DFT results

monoclinic HfO2 (P2_1/c, monoclinic), P dopant on a Hf site, charge 0, spin 1/2, about C1 symmetry, nucleus: O with 3 Hf at 2.09 to 2.16 Å, 2.65 Å from the atom with the most spin; HSE06 (remark: this charge is never the stable one); PAW-sphere p spin population of the atom 0.031 electrons
α-Al2O3, Si dopant on an Al site neighboring an Al-site vacancy, charge +1, spin 3/2, about C3 symmetry, nucleus: O with 4 Al at 1.85 to 2.03 Å, 2.74 Å from the atom with the most spin, mean of 3 alike; HSE06 (remark: the ground state is unsure); PAW-sphere p spin population of the atom 0.018 electrons